Simulation summary

[PBEsol] monoclinic SnMgPAs (Cc), (010) face, 8.5-Å-thick slab: surface energy per unit area = 0.67 J m⁻²
[HSE06] triclinic HgCd₄S₄Se (P1), arsenic-on-sulfur substitution (As_{S}) (site 4 of 4), 1/16 substitution (remark: doubtful: it includes the strain energy of another functional's geometry): substitution energy = 2.29 eV
[optB88-vdW] D024 Pt₃Ti (P6₃/mmc), (0001) face, 15.7-Å-thick slab: calculated energy gap = 0.00 eV
[LDA] rhombohedral CrCsTe₂ (R3m), neutral vacant cesium site (Vac_{Cs}), 28-atom supercell, referenced to the pure elements (remark: doubtful: it includes the strain energy of another functional's geometry): ΔE_f = 2.07 eV
[PBEsol] tetragonal ZnW₂Ti₃ (P4/mmm), (110) face, 6.7-Å-thick slab: D(E) averaged from about 0.2 eV below to about 0.2 eV above E_F = 1.283 states/eV per atom
[rVV10] SrBi2O4 (C2/m), Rh substituting for Bi (site 2 of 2), 1 in 8: total spin moment per cell = 2 μ_B, maximum local spin moment = 1.027 μ_B
[LDA] MoSi2-type AlAu₂ (remark: doubtful: it includes the strain energy of another functional's geometry): enthalpy of formation = -0.37 eV atom⁻¹ [experimental value: AlAu2 (γ): formation enthalpy = -0.3617 eV/atom]
[PET-OMAD-S (machine-learned potential)] cubic SnRh₃ (Pm-3m): bulk modulus = 220 GPa
[r²SCAN+rVV10] orthorhombic Al₃Ta₅ (Cmmm), indium-on-aluminum substitution (In_{Al}) (next to 4 Al and 8 Ta), 1/12 substitution: D(E) averaged from about 0.4 eV below to about 0.4 eV above E_F = 0.552 states/eV per atom
[r2SCAN] cubic Al₂Ge₂O₇ (Fd-3m) (remark: doubtful): harmonic average of the effective mass of holes over crystal directions = 0.896 m0
[SOGGA] baddeleyite-type TaNO, lutetium-on-tantalum substitution (Lu_{Ta}), 25% Lu-doped (remark: doubtful): total spin moment per cell = 0.394 μ_B, maximum local spin moment = 0.114 μ_B
[r²SCAN+SOC] tetragonal Cu₂SrAsSb (P4/nmm), (100) face, 8.8-Å-thick slab (remark: doubtful: it includes the strain energy of another functional's geometry): surface energy per unit area = 0.70 J m⁻²